Ba2LuScAu2Te6 [C2/m]
functional: r²SCAN0
computed band gap: 1.88 eV

Hf4NbC5 [I4/m]
functional: PBEsol
computed band gap: 0.00 eV

Sr3SiCl2 [Immm], (100) surface, 12.2 Å slab
functional: HSE06
computed band gap: 0.58 eV

Hf4Ru5Sn [P4/mmm]
functional: HISS
computed band gap: 0.00 eV

Sc3BiS6 [P21/m], (010) surface, 5.6 Å slab
functional: HSE06
computed band gap: 2.63 eV

Zr4Os [P-1]
functional: HSE06
computed band gap: 0.00 eV

Sc3Pt2In [P4/mmm]
functional: r2SCAN
computed band gap: 0.00 eV

BaGa3 [P63/mmc], (10-11) surface, 3.6 Å film
functional: HISS+SOC
computed band gap: 0.55 eV

Zr2Ti2VN5 [I4mm], (110) surface, 6.5 Å slab
functional: r2SCAN
computed band gap: 0.00 eV

Sr3Sn5 [Cmcm]
functional: HSE06
computed band gap: 0.00 eV

Mg2TiAu3 [P4/mmm], (110) surface, 8.9 Å slab
functional: HSE06
computed band gap: 0.00 eV

HfSnS2 [R-3m], (10-10) surface, 10.0 Å slab
functional: HSE06
computed band gap: 0.00 eV

Ni8InSn2 [Immm], (001) surface, 10.9 Å slab
functional: HISS
computed band gap: 0.00 eV

Ni3Al [Pmmn]
functional: HSEsol
computed band gap: 0.00 eV
measured: Ni3Al (Cu3Au type, Pm-3m): band gap = 0 eV (a metal, no gap)

PtS2Cl2 [C2/m], sheet, 4-layer
functional: HSE06+D3
computed band gap: 1.39 eV

Ti6CuTe2 [P-62m]
functional: HSEsol+SOC
computed band gap: 0.00 eV